The (100) face of beta-PbO₂ [No. 136] (film thickness 5.0 Å) was studied in r²SCAN, where its surface energy σ equals 0.96 J m⁻².
The (0001) face of Ag₈Cu [No. 148] (film thickness 13.8 Å) was studied in r²SCAN, where its surface energy σ equals 0.92 J m⁻².
The (100) face of Al₂S₃ [No. 12] (film thickness 7.4 Å) was studied in HSE06, where its surface energy σ equals 0.14 J m⁻².
Within PET-OMat-S (machine-learned potential), the (100) face of CaPtAl [No. 62] (film thickness 10.6 Å) is found to have a surface energy σ of 1.10 J m⁻².
Within PET-OMat-S (machine-learned potential), the (001) face of Rh₅NiIn₆ [No. 10] (film thickness 6.8 Å) is found to have a surface energy σ of 0.95 J m⁻².
Within PET-OMAD-S (machine-learned potential), the (112̄0) face of CdCN₂ [No. 166] (film thickness 5.3 Å) is found to have a surface energy σ of 0.49 J m⁻².
Within HISS, the (11-20) surface of PdNiIn3 [P-3m1] (8.9 Å film) (remark: doubtful: it includes the strain energy of another functional's geometry) is found to have a surface energy σ of 1.05 J m⁻².
Within r2SCAN+SOC, the (101̄0) face of ScZr₂N₃ [No. 164] (film thickness 5.5 Å) (remark: doubtful: it includes the strain energy of another functional's geometry) is found to have a surface energy σ of 3.09 J m⁻².
Within LDA, the (100) face of KLiZnTe₂ [No. 12] (film thickness 12.0 Å) (remark: doubtful: it includes the strain energy of another functional's geometry) is found to have a surface energy σ of 0.41 J m⁻².
The (101̄0) face of BaAu₅ [No. 191] (film thickness 4.0 Å) was studied in SevenNet-l3i5 (machine-learned potential), where its surface energy σ equals 0.65 J m⁻².
Within r²SCAN, the (101) surface of WMo6 [I4/mmm] (9.3 Å film) is found to have a surface energy σ of 3.52 J m⁻².
Within PET-MAD-S 1.6 (machine-learned potential), the (100) face of Sr₂SnS₃ [No. 15] (film thickness 12.6 Å) is found to have a surface energy σ of 0.88 J m⁻².
Within HSE06, the (010) face of TaNbMoP₃ [No. 38] (film thickness 8.1 Å) (remark: doubtful: it includes the strain energy of another functional's geometry) is found to have a surface energy σ of 2.73 J m⁻².
Within HSE06, the (100) face of RhAgTe₄ [No. 10] (film thickness 10.2 Å) (remark: doubtful: it includes the strain energy of another functional's geometry) is found to have a surface energy σ of 0.29 J m⁻².
The (100) face of SrRuSb₂ [No. 129] (film thickness 8.7 Å) was studied in PBEsol, where its surface energy σ equals 0.95 J m⁻².
Within MACE-MPA-0 (machine-learned potential), the (001) face of Au₃GaSn [No. 11] (film thickness 8.6 Å) is found to have a surface energy σ of 0.56 J m⁻².
Within HSE06, the (112̄0) face of ordered Zr₀.₅Ti₀.₅PtSi [No. 160] (film thickness 4.2 Å) (remark: doubtful: it includes the strain energy of another functional's geometry) is found to have a surface energy σ of 2.10 J m⁻².
The (112̄0) face of ordered Nb₂BSn₀.₅Ge₀.₅ [No. 187] (film thickness 8.2 Å) was studied in r²SCAN, where its surface energy σ equals 2.45 J m⁻².
Within r²SCAN, the (100) face of ZrSnO₄ [No. 119] (film thickness 5.9 Å) is found to have a surface energy σ of 1.06 J m⁻².
Within HSE06, the (010) face of Y₂PdGe [No. 38] (film thickness 11.6 Å) (remark: doubtful: it includes the strain energy of another functional's geometry) is found to have a surface energy σ of 1.41 J m⁻².
Within LDA, the (100) face of ScTaCo₂Bi₂ [No. 31] (film thickness 6.4 Å) (remark: doubtful: it includes the strain energy of another functional's geometry) is found to have a surface energy σ of 1.77 J m⁻².
Within r²SCAN, the (110) face of CsVCl₆ [No. 216] (film thickness 7.1 Å) is found to have a surface energy σ of 0.06 J m⁻².
The (100) face of V₂CoNi₂Si₄ [No. 107] (film thickness 5.7 Å) was studied in PBEsol, where its surface energy σ equals 1.91 J m⁻².
Within PET-OMat-S (machine-learned potential), the (110) face of Zr₄CoAg [No. 123] (film thickness 6.8 Å) is found to have a surface energy σ of 1.50 J m⁻².
Within PET-OMat-S (machine-learned potential), the (001) face of BaSi₂ [No. 212] (film thickness 11.7 Å) is found to have a surface energy σ of 0.51 J m⁻².
Within EAM (force field), the (11-20) surface of TiCo2Al2 [R3m] (5.5 Å film) (remark: doubtful: the cells may differ in a second way, such as a distortion that only some of them made, so their differences needn't come from the stated change) is found to have a surface energy σ of 1.48 J m⁻².
Within LDA, the (112̄0) face of SrMg₂F₆ [No. 162] (film thickness 10.5 Å) (remark: doubtful: it includes the strain energy of another functional's geometry) is found to have a surface energy σ of 0.97 J m⁻².
Within PBEsol, the (101) face of CoSn₂ [No. 140] (film thickness 10.2 Å) is found to have a surface energy σ of 0.95 J m⁻².
Within HSE12, the (100) face of Mg₂Y₂Cu [No. 72] (film thickness 12.7 Å) (remark: doubtful: it includes the strain energy of another functional's geometry) is found to have a surface energy σ of 1.19 J m⁻².
The (110) face of PdAu₃Al [No. 12] (film thickness 11.4 Å) was studied in HSE06 (remark: doubtful: it includes the strain energy of another functional's geometry), where its surface energy σ equals 1.16 J m⁻².
Within HISS, the (100) face of Li₂ZnSiS₄ [No. 82] (film thickness 11.1 Å) (remark: doubtful: it includes the strain energy of another functional's geometry) is found to have a surface energy σ of 0.61 J m⁻².
Within r2SCAN+SOC, the (101) face of La₄Sc [No. 139] (film thickness 3.6 Å) (remark: doubtful: it includes the strain energy of another functional's geometry) is found to have a surface energy σ of 1.01 J m⁻².